DFT results

V2Be2CaO8 (space group P-3), temperature: 600 by Boltzmann equation in PET-MAD, on a structure that the potential relaxed and DFT didn't -> mean lattice thermal conductivity κL at 600 K (BTE, machine learning potential) 4.12 W/(m·K), MLIP-BTE lattice thermal conductivity κL in the best-conducting direction at 600 K 4.53 W/(m·K), lowest directional lattice thermal conductivity at 600 K from the Boltzmann transport equation with a machine-learning interatomic potential 3.28 W/(m·K), lattice thermal conductivity anisotropy ratio κ_max/κ_min at 600 K (BTE, machine-learned potential) 1.38, Tr(κL)/3 of the isotope-pure crystal at 600 K from the phonon Boltzmann equation with an ML interatomic potential 4.12 W/(m·K), avg. phonon linewidth/frequency (600 K, BTE, ML potential) 3.1 %